Within rev-vdW-DF2//r2SCAN+rVV10, the reaction Zr* + F* + SiH4(g) → ZrH* + SiH3F(g) at a top Zr atom (originally bonded to 6 F) on amorphous ZrF₄ (a-ZrF₄) (1.39 nm² cell) (remark: not checked against measurements; one site of one small amorphous model) is found to have a ΔE_rxn for the ligand-uptake step of 0.83 eV.
Within r2SCAN+rVV10, the band of the C-H stretch of CH2 bonded to three Ru (the higher in wavenumber of 2 such; one mode per cell) at the reacting site after the step Me* → CH2* + H* (earlier: Me is adsorbed alone) on pristine Ru(0001) slab (1.0 nm² cell) (remark: not checked against measurements; the product may have lower forms) is found to have an infrared band strength per cell for out-of-plane polarisation of 1.0 km/mol.
A hydrogen–lanthanum defect pair (Hᵢ–La_Hf) in hafnon (HfSiO₄) (charge 0, C1 symmetry) was studied in r²SCAN, where its H–O bond length at the defect (96-site supercell, single k-point) equals 0.998 Å, its H···O distance from the defect's H to the nearest acceptor it faces (96-site supercell, single k-point) equals 1.815 Å and its total magnetic moment (spin contribution) equals 0 μ_B.
Within r²SCAN, NbN (Fm-3m) (in compression along [111], other stresses relaxed) (remark: in r2SCAN the structure is unstable, or nearly so, even before it's strained) is found to have a lateral strain ε_lat parallel to [11̄0] at 0.8% axial shortening of 0.3 %, a lateral strain ε_lat parallel to [11̄0] at 2% axial shortening of 0.8 %, a lateral strain ε_lat parallel to [11̄0] at 4% axial shortening of 1.6 %, a lateral strain ε_lat parallel to [11̄0] at 6% axial shortening of 2.3 %, a lateral strain ε_lat parallel to [11̄0] at 8% axial shortening of 3.1 % and a lateral strain ε_lat parallel to [11̄0] at 10% axial shortening of 4.0 %.
Within CCSD(T)//ωB97X-D3(BJ), the gas-phase dissociative electron attachment e⁻ + TiCpF2 → TiF2⁻ + Cp (remark: not checked against measurements) is found to have a 0 K thermochemical threshold energy of 3.28 eV.
Within PBE0-D4//rev-vdW-DF2, gaseous CuC5F6HN2 in the saturated vapor over solid Cu3(C5HF6N2)3 (C5HF6N2 has SMILES FC(F)(F)c1cc(C(F)(F)F)[n-]n1) (molecular crystal, space group P-1, 2 formula units per primitive cell) (remark: the same calculation in rev-vdW-DF2 missed its lab check on differences between like compounds; melting and decomposition are ignored; this method overstates metal-organics' vapor pressures, on average over tenfold; a very soft mode may overstate the entropy and pressure) is found to have a vapor mole fraction yi at P_sat = 1 Torr of 3.2e-21.
Within HSE06 on r2SCAN+rVV10 geometries, o-ZrO₂ (Pca2₁, polar) ((101) film at +1% biaxial strain, lowest unconstrained path found for polarization reversal in 32 formula units) is found to have a computed band-gap energy (at the transition state) of 5.77 eV.
Within optB86b-vdW on r2SCAN geometries, potassium diffusion via vacancies in ZrSi₂ (Cmcm) (on Si's site, paired with a vacancy of Si, axes c < a < b) (remark: not checked against measurements; activation energies built on it missed their lab check) is found to have a diffusion barrier along [100] of 1.74 eV, an upper bound on Em for in-plane migration in (010) of 1.77 eV, an upper bound on the migration barrier for three-dimensional diffusion of 3.04 eV and a highest transition-state energy among the impurity hops, referenced to the ground-state impurity–vacancy complex of 1.74 eV.
Mo(N(CH3)2)4 adsorbed on Mo(110) precovered with 14.3 Zn per nm² (1.75 nm² cell) was studied in rev-vdW-DF2 (remark: this method missed its lab check on clean surfaces; an adsorbed state may be short-lived; it binds differently on the clean surface), where its adsorption energy difference from the bare surface (positive if weaker) equals 3.03 eV.
the gas-phase dissociative electron attachment e⁻ + ScPhCl2 → ScCl2⁻ + Ph was studied in CCSD(T)//ωB97X-D3(BJ) (remark: not checked against measurements; spin-contaminated), where its 0 K thermochemical threshold energy equals 2.13 eV.
A zirconium–yttrium defect pair (ZrAl–YAl) in 2H-AlN (charge 0, spin 1/2, about Cs symmetry, nucleus: Zr with 5 N at 2.05 to 2.72 Å, part of the defect and with the most spin) was studied in PBEsol on HSE06 geometries (remark: hardly checked against measurements for such a metal; much of the isotropic part may be the PAW potential's error; the isotropic part is numerically unsure by about 3 MHz; the orbital term is left out, and may be large; the isotropic part lacks core polarization), where its a_iso(⁹¹Zr) equals 43.9 MHz.
Within HISS, interstitial H near the interface of SiO2 on the polar faces of 4H-SiC (model 3) (5.0 Å into the amorphous SiO2 from interface 1, the Si face, (0001), of 4H-SiC against SiO2, bonded to 1 O at charge +1, bonded to 1 Si at charge -1) (remark: one site in one model; a metastable level in HSE06; the same calculation in HSE06 missed its lab check) is found to have a (+1/0) charge transition level above the VBM of 4H-SiC of 2.93 eV and a (0/-1) charge transition level above the VBM of 4H-SiC of 1.90 eV.